Computed values

With PET-MAD, on structures that it relaxed and DFT didn't, we obtain for the (110) facet of AuK₃Si₄ (space group Pmmn) (remark: on (110), nearest to K and Si) a H₂ dissociation barrier starting from the gas-phase molecule, with energies and relaxed structures from a machine-learned interatomic potential of 1.11 eV, an energy of the H₂ dissociation transition state, optimised and evaluated with a machine-learned interatomic potential of 1.11 eV and a machine-learned force field (MLFF) energy of side-by-side H₂ dissociation products at MLFF-optimized geometries of 1.10 eV. Calculations on MnBa₂Ge₂O₇ (space group P4̄2₁m) with r2SCAN meta-GGA yield a largest local moment of 4.01 Bohr magnetons, a saturation magnetisation μ_0M_s of 0.00 T and an E(lowest non-FM order) − E(FM) of -4 meV per magnetic atom. With r2SCAN meta-GGA, we obtain for CdRb₂SiSe₄ (space group I4̄2m) an ε_∞ (r2SCAN) of 4.56. With r2SCAN meta-GGA, we obtain for the (101̄0) facet of hexagonal ZnLiSb (space group P6₃mc) (remark: perhaps lowered by a distortion) a specific surface energy of 0.50 J/m^2. Calculations on the (101̄4) facet of CdSb₄Te₇ (space group P3̄m1) with r2SCAN+rVV10 yield a specific surface energy of 0.40 J/m^2. With r2SCAN meta-GGA, we obtain for SnRh₃Mg₃ (space group R3̄m) a ΔH_f of -0.58 eV atom⁻¹. With HSE06 (on a learned potential's structures, which DFT didn't relax again where its forces were small, with any size correction from that potential's own relaxations, and in HSE06's lattice), we obtain for Ti₃GeO₈ (space group P2/m) (ion: O, by: vacancy, directions: 3) (remark: here with no correction for the supercell's size) a HSE06 migration energy for three-dimensional vacancy-mediated O diffusion of 1.50 eV. With r2SCAN meta-GGA, we obtain for Co7Si16As (space group Fm-3m) a density of 4.97 g/cm^3, an energy above the convex hull of competing phases of 71 meV atom⁻¹, a crystal binding energy relative to isolated atoms of 4.90 eV atom⁻¹ and a density of states at the Fermi level of 0.19 per eV per atom. With RPBE, we obtain for the (101̄2) facet of AgPrGe (space group P6₃mc) a H adsorption energy (RPBE) of -0.68 eV, a CO adsorption energy (RPBE) of -0.82 eV and a ΔE(*H) − ΔE(*CO) (GGA-RPBE) of 0.14 eV. With r2SCAN meta-GGA, we obtain for the (107) surface of Ta5Nb2 (space group I4/mmm) a specific surface energy of 2.48 J/m^2. With DD-r2SCANH with spin-orbit coupling, we obtain for ordered MgSe₀.₇₅S₀.₂₅ (space group R3m) a smallest vertical gap relative to the band gap E_g, both from DD-r2SCANH of 0.00 eV. Calculations on the (101̄0) facet of Ni₄PrB (space group P6/mmm) (non-spin-polarized) with RPBE yield a specific surface energy of 1.58 J/m^2.